the reactant complex of the gas-phase silylation Cu(acac)2 + SiHCl3 → Cu(SiCl3)(acac) + Hacac, doublet; Hacac: acetylacetone (enol), acac: acetylacetonate | ωB97X-D3(BJ) | Cu-O bond length (bond that breaks during the reaction) 1.93 Å | bond order (Mayer) of the Cu–O bond broken on going from reactants to products 1.15 | H-Si bond length (bond that breaks during the reaction) 1.46 Å | bond order (Mayer) of the H–Si bond broken on going from reactants to products 0.94 | distance between the Cu and Si atoms that become bonded in the reaction 3.69 Å | Cu-Si Mayer bond order (bond formed by the reaction) 0.00
TeO2 glass, reaction Te-O + H2O → Te-OH + H-O of one molecule with one Te-O bond, attack on Te bonded to 4 O, cleaving one typical 2.02 Å bond to O that bridges 2 Te at 119° | r2SCAN on r2SCAN+rVV10 geometries (remark: not checked against measurements; a learned potential made the glass) | energy of the molecular precursor state relative to the gas-phase molecule plus the empty glass 0.27 eV
HfZrO4 (No. 7), tungsten–carbon defect pair (WHf–CO), polar orthorhombic phase, Hf and Zr in alternate (001) planes, charge +1, spin 1/2, on the O site with 2 Hf and 1 Zr at a mean 2.11 Å, about C1 symmetry, nucleus: O with 1 W at 2.07 Å, 1 Hf at 2.08 Å and 1 Zr at 2.22 Å, 2.6 Å from the atom with the most spin | DD-PBE0 on HSE06 geometries (remark: this charge is never the stable one) | a_iso(¹⁷O) -10.4 MHz | ¹⁷O anisotropic HFCC A_aniso (A∥ = A_iso + 2A_aniso) -11.8 MHz | eQV_zz/h at the ¹⁷O nucleus -2.96 MHz | atomic spin population (Voronoi partitioning) 0.069 electrons
interstitial oxygen near the interfaces of a HfO2/SiO2 bilayer dielectric on Si(110), 1.1 Å into the amorphous HfO2 from interface 3, the second interface of SiO2 with HfO2, bonded to 3 Hf + 1 O at charge 0, bonded to 2 Hf at charge -2 | TASK (remark: one site in one model; one charge is only metastable; its depth differs with its charge; the same calculation in HSE06 missed its lab check) | (0/-2) charge transition level above the Si VBM -1.01 eV | (-1/-2) charge transition level above the Si VBM -0.95 eV
tetragonal PbTiO3 (No. 99), iron in an interstitial position (Fe_i) | HSE06 (remark: this charge state isn't settled) | nearest-neighbour Fe–O distance, charge state +4 1.79 Å
otherwise clean GaN(10-10), reaction H* + H* → H2(g) (recombinative desorption) at two top atoms that face each other across a trough (Ga-H and N-H), 1.32 nm² cell | r2SCAN+rVV10 | transition-state interatomic distance of the H–H bond made in the reaction 0.87 Å | d(Ga–H) at the TS (bond cleaved) 1.91 Å | d(N–H) at the TS (bond cleaved) 1.63 Å | minimum possible magnitude of the imaginary frequency at the saddle point 458 1/cm
HF attack on a Ti(OH)3-OTi(OH)3 cluster representing TiO2 with Ti–O bond rupture in aqueous medium, no further explicit waters, etchant at 1 mol/L, an alternative to the lowest path found, a path on which the metal first binds the new group | LC-ωPBE-D3(BJ)/SMD//B3LYP-D4 (remark: this method missed its lab check; the metal has fewer neighbors than in many solids, so may react far more easily than its film; the metal may hold too few waters; ωB97M-V's barriers on metals are below measured ones; forms with a further bridge, which can be much lower, were left out) | Gibbs free energy of activation ΔG‡ at 25 °C for the greatest climb from the reactants or any previously reached minimum 65.4 kJ mol⁻¹
4H-SiC, defect pair of a substitutional vanadium impurity at the silicon site and a substitutional magnesium impurity at the silicon site, 4H polytype, charge -2, spin 1/2, on the quasi-cubic site of Si and the quasi-cubic site of Si, about C1 symmetry, nucleus: Si with 4 C at 1.81 to 1.90 Å, 3.1 Å from the atom with the most spin | HSE06 (remark: the isotropic part lacks core polarization) | weakest principal silicon-29 hyperfine coupling -24.5 MHz | ²⁹Si hyperfine parameter A2 (principal values ordered by magnitude) -25.1 MHz | ²⁹Si principal hyperfine coupling constant of largest magnitude -29.9 MHz